tetragonal Hf2WCrN2 (P4mm) was studied in DFT-PBE, where its density of states N(E) averaged over approximately EF ± 0.2 eV equals 0.456 states/eV per atom.
hexagonal GaAl2BN4 (P-6m2) was studied in PBEsol+D3(BJ), where its hole conductivity effective mass (directional harmonic mean) equals 0.515 m₀.
Within PET-OMAD-S (machine-learned potential), hexagonal ordered ScTa0.5Nb0.5N2 (P-6m2) (P-6m2 ordered phase, 20% dissimilar pairs) is found to have a GH of 153.0 GPa, a VRH Young's modulus of 381.5 GPa, an elastic modulus C11 of 451.5 GPa, an elastic modulus C12 of 146.8 GPa, an elastic modulus C13 of 145.2 GPa and an elastic modulus C33 of 484.5 GPa.
purple plague (AuAl2) (Fm-3m) (constrained to the AuGa2 lattice) was studied in optB88-vdW, where its bulk modulus B0 equals 67 GPa.